First-principles data

[Ru(OH)4(H2O)2]- in aqueous media, octahedral coordination, spin doublet by ωB97M-V/SMD//B3LYP-D4 with no outer waters -> lowest Wiberg bond order from Ru to hydroxide 0.47, highest Wiberg bond order from Ru to hydroxide 0.62, Wiberg bond order from Ru to water 0.22